clean GaAs(001)-c(4×4)β, strained by +3.0% in its plane, neutral Sb atom on As's site, 1.35 nm² cell by r²SCAN+rVV10 → mean Sb–host bond length with Sb in the top atomic layer 2.71 Å, mean length of the Sb atom's bonds to the host (in the second atomic layer (a fourfold site next to two anions)) 2.69 Å, mean length of the Sb atom's bonds to the host (in the second atomic layer (a threefold site next to one anion)) 2.68 Å, average antimony–host bond distance in the fourth atomic layer 2.66 Å, d_avg of the Sb–host bonds with Sb in atomic layer 6 2.61 Å, mean length of the Sb atom's bonds to the host (in the eighth atomic layer) 2.62 Å